First-principles data

At the DFT (PBEsol) level, V$_{4}$ZnGeC$_{2}$ (P$\bar{6}$m2) (remark: without LO-TO splitting) shows a highest zone-center phonon of 726 cm⁻¹.